Simulation summary

1. argon at the Σ19 (116)[1-10] symmetric tilt boundary of body-centered cubic Mo, preferred segregation site, areal solute density 1/0.61 nm⁻²: DFT (r2SCAN) shortest Ar-Mo distance from the solute 2.52 Å, Bader charge of the Ar solute -0.19 e, Voronoi volume of the Ar solute 21.3 Å³